First-principles data

Formula	Case	Theory	Remark	Enthalpy change from the free reactants at 298 K [kJ/mol]
Si(OCH3)4···Cl pre-reaction complex for gas-phase abstraction leading to Si(OCH2)(OCH3)3 + HCl	doublet spin state	PW6B95-D3(BJ)//ωB97X-D3(BJ)	not checked against measurements	-32.7
initial complex of Ga(C2H5)2(CH3) with Al(CH3)3 on the gas-phase ligand-exchange pathway to Ga(C2H5)(CH3)2 + Al(C2H5)(CH3)2	2S+1 = 1	ωB97M-V//ωB97X-D3(BJ)	not checked against measurements	-62.7
reactant complex of the gas-phase protolysis TaH2Cp2(OH) + H2O → TaHCp2(OH)2 + H2	2S+1 = 1	PBE0-D3(BJ)//ωB97X-D3(BJ)	not checked against measurements	-42.6
the product complex of the gas-phase protolysis Ta(N(CH3)2)5 + HCOOH → Ta(N(CH3)2)4(HCOO) + HN(CH3)2	singlet	PW6B95-D3(BJ)//ωB97X-D3(BJ)	not checked against measurements	-139.4
pre-reaction complex of the gas-phase protolysis HfI4 + CH3C(O)OH → Hf(CH3C(O)O)I3 + HI	2S+1 = 1	r²SCAN-D4//ωB97X-D3(BJ)	not checked against measurements	-79.4
reactant complex of the gas-phase abstraction Pt(MeCp)(CH3)3 + Br → Pt(cyclo[C(CH2)CHCHCHCH])(CH3)3 + HBr	doublet spin state	ωB97M-V//ωB97X-D3(BJ)	not checked against measurements	-62.9
the reactant complex of the gas-phase oxidative addition NiCl2 + GeH4 → NiH(GeH3)Cl2	triplet	r²SCAN-D4//ωB97X-D3(BJ)	not checked against measurements	-31.1
product complex of the gas-phase reaction CoCp(CO)2 + SiH(OSiH3)3 → CoH(CO)2 + Si(OSiH3)3(cyclo[CHCHCHCHCH])	singlet; second reactant: a molecular model of a hydride; surface modeled: silica	PBE0-D3(BJ)//ωB97X-D3(BJ)	not checked against measurements	64.2
the reactant complex of the gas-phase reaction Ru(C2H5)Cp(CO)2 + Si(OH)(OSiH3)3 → Ru(OSi(OSiH3)3)Cp(CO)2 + C2H6	singlet; second reactant: a molecular model of a lone silanol; surface modeled: silica	r²SCAN-D4//ωB97X-D3(BJ)	not checked against measurements	-27.3
gas-phase adduct of Ta(CH3)3Cl2 with HCOOH preceding protonolysis to Ta(HCOO)(CH3)2Cl2 and CH4	2S+1 = 1	PBE0-D3(BJ)//ωB97X-D3(BJ)	not checked against measurements	-32.6
the reactant complex of the gas-phase abstraction RhH(PF3)4 + NH2 → Rh(PF3)4 + NH3	doublet	r²SCAN-D4//ωB97X-D3(BJ)	not checked against measurements	-5.6
reactant complex of the gas-phase silylation WH2Cp2 + Si2Cl6 → WH(SiCl3)Cp2 + SiHCl3	2S+1 = 1	ωB97M-V//ωB97X-D3(BJ)	not checked against measurements	-26.2